Calculated properties

Task: estimate the r2SCAN+rVV10 result for ordered MnTe₀.₅Se₁.₅ (Pm, #6).
Answer: logarithmic derivative of the magnetic moment with respect to volume 0.36 and hydrostatic bulk modulus 33.4 GPa